Simulation summary

formula; space group; case; theory; remark; result
La4CSe3; P2/c; neutral Se-on-C antisite, 32-atom cell; r2SCAN meta-GGA; -; "average outward displacement of the defect's nearest neighbors 0.245 Å; max. displacement of host atoms 0.313 Å"
Ti3TaC2; R-3m; neutral C vacancy (next to 2 Ta and 4 Ti), 24-atom cell; r2SCAN meta-GGA; -; "average outward displacement of the defect's nearest neighbors 0.007 Å; max. displacement of host atoms 0.058 Å"
MgZrGa2; P4/mmm; Mg_Ga^{0}, 32-atom cell; r2SCAN meta-GGA; -; "average outward displacement of the defect's nearest neighbors 0.016 Å; max. displacement of host atoms 0.073 Å"
BaMg2Sb2; C2/c; Mg_Sb^{0}, 40-atom cell; r2SCAN meta-GGA; -; "average outward displacement of the defect's nearest neighbors -0.060 Å; max. displacement of host atoms 0.854 Å"
V2CSi; P63/mmc; C_Si^{0}, 32-atom cell; r2SCAN meta-GGA; -; "average outward displacement of the defect's nearest neighbors -0.136 Å; max. displacement of host atoms 0.142 Å"
Ba6GaSb2; P31m; neutral Ga-on-Sb antisite, 27-atom cell; r2SCAN meta-GGA; -; "average outward displacement of the defect's nearest neighbors -0.054 Å; max. displacement of host atoms 0.131 Å"
Y5NiPb3; P63/mcm; Pb_Y^{0} (8-fold site), 36-atom cell; r2SCAN meta-GGA; -; "average outward displacement of the defect's nearest neighbors 0.034 Å; max. displacement of host atoms 0.132 Å"
SrIr4Zn8; C2/m; Ir_Zn^{0} (next to 4 Ir and 6 Zn), 26-atom cell; r2SCAN meta-GGA; -; "average outward displacement of the defect's nearest neighbors -0.021 Å; max. displacement of host atoms 0.098 Å"
HfCoGe; P4/nmm; V_Co^{0}, 24-atom cell; r2SCAN meta-GGA; -; "average outward displacement of the defect's nearest neighbors -0.025 Å; max. displacement of host atoms 0.138 Å"
FeVO4 (iron(III) vanadate); Imma; Vac_Fe^{0}, 24-atom cell; DFT (PBEsol); -; "average outward displacement of the defect's nearest neighbors 0.154 Å; max. displacement of host atoms 0.245 Å"
ZrFe10Si2; C2/m; V_Si^{0}, 26-atom cell; r2SCAN meta-GGA; -; "average outward displacement of the defect's nearest neighbors -0.025 Å; max. displacement of host atoms 0.123 Å"
In3PAsSb; Pm; P_As^{0} (site 2 of 2), 24-atom cell; r2SCAN meta-GGA; -; "average outward displacement of the defect's nearest neighbors -0.054 Å; max. displacement of host atoms 0.067 Å"
CaTiP2O8; C2/m; V_P^{0}, 36-atom cell; HSE06 hybrid DFT; -; "average outward displacement of the defect's nearest neighbors -0.318 Å; max. displacement of host atoms 1.590 Å"
Hf6Ir5Rh; P-1; V_Ir^{0} (next to 8 Hf, 4 Ir and 2 Rh), 24-atom cell; r2SCAN meta-GGA; -; "average outward displacement of the defect's nearest neighbors -0.004 Å; max. displacement of host atoms 0.142 Å"
Co6Ga5Al; Cmmm; V_Ga^{0} (site 2 of 3), 36-atom cell; r2SCAN meta-GGA; -; "average outward displacement of the defect's nearest neighbors 0.016 Å; max. displacement of host atoms 0.078 Å"
AgNiSO4F; P-1; V_F^{0}, 32-atom cell; r2SCAN meta-GGA; -; "average outward displacement of the defect's nearest neighbors -0.083 Å; max. displacement of host atoms 0.835 Å"
RbO8; P4/mmm; V_O^{0}, 36-atom cell; r²SCAN+D3(BJ); -; "average outward displacement of the defect's nearest neighbors -0.050 Å; max. displacement of host atoms 0.850 Å"
TaSn2; I4/mcm; V_Ta^{0}, 24-atom cell; r2SCAN meta-GGA; -; "average outward displacement of the defect's nearest neighbors 0.004 Å; max. displacement of host atoms 0.084 Å"
Pd2Ni12Ge7; P-6; Ni_Ge^{0} (site 1 of 3), 42-atom cell; r2SCAN meta-GGA; -; "average outward displacement of the defect's nearest neighbors -0.013 Å; max. displacement of host atoms 0.032 Å"
Sc3Hf4Zr4; P-1; V_Hf^{0} (next to 6 Hf, 1 Sc and 5 Zr), 44-atom cell; r2SCAN meta-GGA; -; "average outward displacement of the defect's nearest neighbors 0.053 Å; max. displacement of host atoms 0.105 Å"
Cu3VS2Te2; Cmm2; neutral vanadium-on-Te antisite, 32-atom cell; r2SCAN meta-GGA; -; "average outward displacement of the defect's nearest neighbors 0.010 Å; max. displacement of host atoms 0.155 Å"
Ni2GaGeO6; R3; V_Ni^{0} (site 1 of 2), 40-atom cell; r2SCAN meta-GGA; -; "average outward displacement of the defect's nearest neighbors 0.105 Å; max. displacement of host atoms 0.232 Å"
Sc8As4S3; C2/m; As_S^{0} (site 1 of 2), 30-atom cell; r2SCAN meta-GGA; -; "average outward displacement of the defect's nearest neighbors 0.015 Å; max. displacement of host atoms 0.025 Å"
Zr6FeAl2; P-62m; Al_Zr^{0} (14-fold site), 27-atom cell; DFT (PBEsol); doubtful: the result may have an error that comes from the set-up or the analysis; average outward displacement of the defect's nearest neighbors 0.007 Å
Ti5NbIr6; Immm; neutral Ti vacancy (next to 8 Ir, 2 Nb and 2 Ti), 24-atom cell; r2SCAN meta-GGA; -; "average outward displacement of the defect's nearest neighbors -0.038 Å; max. displacement of host atoms 0.365 Å"
WRhPtNi; I-4m2; V_Ni^{0}, 32-atom cell; r2SCAN meta-GGA; -; "average outward displacement of the defect's nearest neighbors -0.018 Å; max. displacement of host atoms 0.034 Å"
NbMoO4; I-4m2; Nb_Mo^{0}, 30-atom cell; r2SCAN meta-GGA; -; "average outward displacement of the defect's nearest neighbors -0.047 Å; max. displacement of host atoms 0.128 Å"
Y2PtZn3; Pmm2; neutral Zn vacancy (next to 3 Zn), 24-atom cell; r2SCAN meta-GGA; -; "average outward displacement of the defect's nearest neighbors 0.010 Å; max. displacement of host atoms 0.129 Å"
Zr6CN; P-31c; neutral N vacancy, 32-atom cell; r2SCAN meta-GGA; -; "average outward displacement of the defect's nearest neighbors 0.054 Å; max. displacement of host atoms 0.074 Å"
Ti6RuAlC4; P-6m2; V_Ti^{0} (site 3 of 3), 48-atom cell; r2SCAN meta-GGA; -; "average outward displacement of the defect's nearest neighbors 0.093 Å; max. displacement of host atoms 0.114 Å"
SrAg2Si2; I4/mmm; neutral Si vacancy, 25-atom cell; r2SCAN meta-GGA; -; "average outward displacement of the defect's nearest neighbors 0.127 Å; max. displacement of host atoms 0.148 Å"
NbPt3; I4/mmm; neutral Nb vacancy, 36-atom cell; r2SCAN meta-GGA; -; "average outward displacement of the defect's nearest neighbors -0.005 Å; max. displacement of host atoms 0.051 Å"